Simulation summary

formula & system & method & remark & result \\
\hline
amorphous SiO2 with 4.1 OH per nm² & reaction O-H* + HfCp(NMe2)3 → O-Hf(C5H5)(NMe2)2* + HNMe2 (HfCp(NMe2)3 = (cyclopentadienyl)tris(dimethylamido)hafnium) at a full inhibitor layer of (dimethylamino)dimethyl(octyl)silane (bound by SiMe2(nOct)(NMe2) + H* → SiC10H23* + C2H7N; 2.8 per nm²), less one molecule per cell,, 1.45 nm² cell & optB88-vdW//r2SCAN+rVV10 & not checked against measurements; an unconfirmed saddle; one patch of a glass that a learned potential made; the reference layer relaxed to a lower form; the slab has a lower form & transition-state energy relative to the separated reactants -0.08 eV; activation barrier from the adsorbed state 1.14 eV; ΔE$_{TS}$ = E$_{TS}$(with inhibitor) − E$_{TS}$(without inhibitor), best site on each surface 1.83 eV \\
amorphous HfO$_2$ with 6.7 OH/nm² & tris(methylcyclopentadienyl)yttrium adsorbed on a full inhibitor layer of butanethiol (bound by BuSH + OH* → C4H9S* + H2O; 3.3 per nm²), less one molecule per cell,, surface cell area 1.19 nm², p = 10 Pa & transition-state theory on rev-vdW-DF2//r2SCAN+rVV10 & not checked against measurements; one patch of a glass that a learned potential made; with estimated vibrations & log10 θ$_{mol}$,eq (fractional, non-reactive) at 250 °C -4.1 \\